Computed values

| crystal | system | functional | remark | result |
|---|---|---|---|---|
| free-standing (111)-cut slab of CaF₂-type CeO2 (Fm-3m) containing 5 cation planes | each surface carrying 7 added H2O per 51 Å² | r2SCAN+rVV10 | not checked against measurements | average bond length of surface OH bridging 3 metal atoms 2.47 Å; average Bader charge on surface OH groups coordinated to 3 metal atoms -0.66 e; mean net charge (Bader) on surface H2O with no bonded cation neighbours -0.01 e; ⟨d_M–H2O⟩ for 1-coordinate surface H2O 2.61 Å; mean Bader charge q_B of surface H2O ligands bound to 1 metal centre -0.01 e |
| slab model of the orthorhombic Pca21 Hf0.5Zr0.5O2 (011) surface (free-standing, 8 cation layers) | polar axis along c, alternating Hf and Zr planes, 4 H2O adsorbed per 37 Å² surface cell on each side | r2SCAN+rVV10 | not checked against measurements | average M–OH distance for OH bridging 3 metal centers on the P+ side 2.26 Å; mean Bader charge of μ_3-OH on the face at the positive end of the polarization -0.69 e; mean Bader charge of H2O bound to no cations (at the polarization's positive face) -0.01 e; average cation–H2O bond length for 1-fold coordinated H2O on the positive polar surface 2.29 Å; avg. Bader partial charge of H2O (bound to 1 cation, positive polar surface) 0.00 e |